Calculated properties

## Zr4NiGe [I422]
DFT (r2SCAN) results
Zr 4d orbital occupancy per atom: 3.1
centroid of the occupied Zr 4d PDOS (E_F = 0): -1.50 eV
Ni 3d orbital occupancy per atom: 8.8
centroid of the occupied Ni 3d PDOS (E_F = 0): -2.19 eV
Ge 4s orbital occupancy per atom: 1.3
centroid of the occupied Ge 4s PDOS (E_F = 0): -9.07 eV